DFT results

a-InGaZnO4 at a low density of 4.75 g/cm³, Zn atom (bonded to 4 O at 1.91 to 2.12 Å), melt-quench model no. 6, without defects; r²SCAN (remark: such values missed their lab check; a learned potential made the glass; the sign means little, as η is near 1); ⁶⁷Zn NMR quadrupolar coupling parameter C_Q: -25.4 MHz; EFG asymmetry parameter η: 0.96